[r²SCAN] ordered Cd0.125Zn0.875Se0.125Te0.875 (No. 1), Bi_Te (site 2 of 7), substituted fraction x = 1/14: a = 4.272 Å, lattice parameter b = 8.358 Å, lattice parameter c = 13.52 Å, average bond length at the dopant site (4 nearest neighbors) = 2.706 Å, lattice volume change on a per-atom basis = 0.297 %
[HSE] Cs2TiP2 (Ibam): a = 7.760 Å, lattice parameter b = 14.18 Å, lattice parameter c = 6.447 Å